Computed values

## bcc Ta, substitutional vanadium neighboring a Ta vacancy, minimum-energy geometry along the jump path
PBEsol results
remark: a rival form or path lies close; this method missed its lab check
trace of the relaxation volume tensor: -12.4 Å³

## cubic Y2O3 (Ia-3), Ca on Y's site next to Ge on Y's site, in its lowest form at each charge
r²SCAN results
remark: not checked against measurements
relaxation volume (charge state +2, electron reservoir at the VBM): -3.7 Å³
relaxation volume in charge state +2 with the Fermi level at the conduction band minimum: 5.0 Å³

## o-HfO2 (No. 29), F–Y complex (FO–YHf), most stable geometry for each charge state
HSE06 results
remark: not checked against measurements
Ω_rel at q = 0: 6.6 Å³
strain derivative of the formation energy in charge state 0 under tensile biaxial strain in the (001) plane: -116 meV/%
∂E_form/∂ε for [100] uniaxial loading with free lateral relaxation, tensile strain positive, charge 0: -37 meV/%

## zinc-blende GaAs (No. 216), interstitial Cr (Cr_i), minimum-energy geometry along the jump path
HSE06 results
remark: the same calculation in r2SCAN missed its lab check
relaxation volume (charge state +1, electron reservoir at the VBM): 14.0 Å³
relaxation volume in charge state +1 with the Fermi level at the conduction band minimum: 32.8 Å³

## alpha-Al2O3 (R-3c), Hf on Al's site next to a vacancy of O, in its lowest form at each charge
HSE06 results
remark: not checked against measurements
Ω_rel at q = 0: 7.6 Å³

## fluorite CaF2, interstitial vanadium, minimum-energy geometry along the jump path
r²SCAN results
remark: depends on the cell's size; not checked against measurements
relaxation volume (charge state +2, electron reservoir at the VBM): 20.4 Å³
relaxation volume in charge state +2 with the Fermi level at the conduction band minimum: 41.9 Å³

## cubic ZnS, interstitial Al (Al_i), minimum-energy geometry along the jump path
HSE06 results
remark: a rival form or path lies close; not checked against measurements
relaxation volume (charge state +1, electron reservoir at the VBM): 19.9 Å³
relaxation volume in charge state +1 with the Fermi level at the conduction band minimum: 30.0 Å³

## β-Ga2O3, Fe–Li complex (FeGa–LiGa), most stable geometry for each charge state
HSE06 results
remark: not checked against measurements
Ω_rel at q = 0: -0.2 Å³

## Al3Ni (No. 62), C substituting for Al in an off-center position, the 8d Al site
r²SCAN results
remark: another form has nearly the same energy
defect relaxation volume (192-site supercell): -6.2 Å³
distance of the C defect atom from the centre of its site: 1.44 Å

## 3C-SiC (F-43m), interstitial K, in the lowest form on its migration path
r²SCAN results
remark: not checked against measurements
relaxation volume (charge state +1, electron reservoir at the VBM): 20.2 Å³
relaxation volume in charge state +1 with the Fermi level at the conduction band minimum: 19.7 Å³

## diamond (C), Al–C complex (Al_C–C_i), most stable geometry for each charge state
HSE06 results
remark: the spin is unsure
relaxation volume (charge state -1, electron reservoir at the VBM): 20.4 Å³
relaxation volume in charge state -1 with the Fermi level at the conduction band minimum: 19.5 Å³
min. slope of formation energy vs. (001) biaxial tensile strain across orientational variants of the defect, q = -1, EF = VBM: -1246 meV/%
largest (most positive) strain derivative of the formation energy among defect orientations, (001) biaxial tension, charge state -1, Fermi level at the valence band maximum: -669 meV/%
strain sensitivity of the defect formation energy under [110] uniaxial tensile stress, signed minimum over orientations (q = -1, Fermi level at VBM): -687 meV/%
formation energy change per unit tensile strain under [110] uniaxial stress, highest value over orientations, q = -1, EF at the valence band maximum: -309 meV/%

## HfZrO4 (Pc), Sr on Hf's site next to interstitial H, an ordered alloy, in its lowest form at each charge
r²SCAN results
remark: not checked against measurements
relaxation volume (charge state -3, electron reservoir at the VBM): 17.5 Å³
relaxation volume in charge state -3 with the Fermi level at the conduction band minimum: 11.3 Å³
∂E^f/∂ε_biax, (001) plane, tensile ε > 0, q = -3, EF = VBM: -199 meV/%
formation energy change per unit tensile strain under [100] uniaxial stress, q = -3, EF at the valence band maximum: -10 meV/%